Q: What does HSE06 give for K2NaUBr6 [Fm-3m]?
A: The largest spin moment on one atom is 2.738 μB.

Task: estimate the SevenNet-0 (machine-learned potential) result for L12 Cu3Ag [Pm-3m].
Answer: longitudinal speed of sound in a polycrystal 4.239 km/s, transverse speed of sound in a polycrystal 1.991 km/s and elastic Debye temperature 281.0 K

Task: estimate the PET-OMat-S (machine-learned potential) result for Ba4AgAu2Bi [R3m] (R3m atomic arrangement with 75% mixed pairs).
Answer: energy of formation -0.65 eV/atom

Task: estimate the r2SCAN result for LuCu2Si [Cmcm] ((100) plane strained biaxially by +1%).
Answer: density of states within about 0.2 eV of the Fermi level 0.361 states/eV per atom, energy relative to the unstrained cell 1.176 meV/atom and mean in-plane stress, positive in tension 2.013 GPa